* α-cristobalite SiO2(101) with 4.9 single silanols per nm², Al atom (in AlCl; bonded to Cl, and to 3 O of the surface) of the adsorbed product of the step O-H* + O-AlCl2* → (O)2AlCl* + HCl (earlier: AlCl3 monomer binds at O-H and loses Cl as HCl), coverage 0.61 per nm²: PBEsol ΔSCF on r2SCAN+rVV10 geometries (remark: its lab check passed, but had no case like this; its calibration, in a metal, may not carry over; the product may have lower forms) Al 2p3/2 core-level binding energy (CLBE, from the surface's pre-adsorption vacuum level, aligned to one measured peak) 80.61 eV
* amorphous Ta₂O₅ with 4.7 OH groups/nm², Al atom (in C4H10AlO; bonded to O and C, and to 2 O of the surface) of the adsorbed product of the step O-H* + AlMe2(OiPr) → O-AlMe(OiPr)* + CH4, surface coverage 0.79 nm⁻²: r2SCAN ΔSCF on r2SCAN+rVV10 geometries (remark: its lab check passed, but had no case like this; one small patch, and a learned potential made the glass; the surface is metastable, as it has a lower form; its calibration, in a metal, may not carry over; the product may have lower forms) Al 2p3/2 core-level binding energy (CLBE, from the surface's pre-adsorption vacuum level, aligned to one measured peak) 78.21 eV
* uncovered (111) face of aluminum, surface Al atom (bonded to 9 Al, and to Si of the adsorbate; 0.2 Å above the adsorbate-free surface's top heavy atom) beside reacted SiHCl3 (split into Cl2HSi (on Al) and Cl (on Al)), surface coverage 0.91 nm⁻²: r2SCAN ΔSCF on r2SCAN+rVV10 geometries (remark: its lab check passed, but had no case like this; other products may be lower) Al 2p3/2 BE (vs. E_F, one-point calibration to experiment) 72.54 eV, binding energy offset of the aluminum 2p3/2 photoemission peak from the substrate's own peak -0.11 eV, initial-state contribution to the Al 2p3/2 core-level shift relative to the substrate peak -0.14 eV, final-state (screening) contribution to the Al 2p3/2 binding energy shift from the substrate line 0.03 eV
* AlN(0001) with 0.75 F per top-layer Al atom, surface Al atom (bonded to 3 N and F; 1.8 Å below the adsorbate-free surface's top heavy atom) beside reacted SiH2Cl2 (split into ClH2Si (on Al and F) and Cl (on Al)), surface coverage 1.00 nm⁻²: r2SCAN ΔSCF on r2SCAN+rVV10 geometries (remark: its lab check passed, but had no case like this; the slab has an unscreened polarization field; the slab's own field lowers the top's lines by roughly 0.55 eV against the substrate's; its calibration, in a metal, may not carry over; other products may be lower) Al 2p3/2 core-level binding energy (CLBE, from the surface's pre-adsorption vacuum level, aligned to one measured peak) 80.90 eV
* unpassivated germanium (100) in the p(2×2) tilted-dimer structure, Al atom (bonded to 3 Cl, and to Ge of the surface) of intact adsorbed AlCl3, surface coverage 0.78 nm⁻²: r2SCAN ΔSCF on r2SCAN+rVV10 geometries (remark: its lab check passed, but had no case like this; its calibration, in a metal, may not carry over) Al 2p3/2 core-level binding energy (CLBE, from the surface's pre-adsorption vacuum level, aligned to one measured peak) 79.10 eV
* Cl:Si₀.₅Ge₀.₅(100)-(2×1) with both atoms of every dimer singly Cl-terminated, Al atom (in CH3AlCl; bonded to C and Cl, and to 2 Cl of the surface) of reacted AlMe2Cl (split into CH3AlCl2 (with Cl from the slab, on Cl) and CH3 (on Si)), surface coverage 0.82 nm⁻²: PBEsol ΔSCF on r2SCAN+rVV10 geometries (remark: its lab check passed, but had no case like this; one random arrangement of the alloy; its calibration, in a metal, may not carry over; other products may be lower) Al 2p3/2 core-level binding energy (CLBE, from the surface's pre-adsorption vacuum level, aligned to one measured peak) 79.50 eV
* bare Ta(110), Al atom (in CH3Al; bonded to C, and to 4 Ta of the surface) of the adsorbed product of the step AlMe2* → AlMe* + Me* (earlier: AlMe3 monomer dissociates at its bond to Me), coverage 0.81 per nm²: PBEsol ΔSCF on r2SCAN+rVV10 geometries (remark: its lab check passed, but had no case like this; its calibration, in a metal, may not carry over; the product may have lower forms) Al 2p3/2 BE (vs. E_F, one-point calibration to experiment) 72.09 eV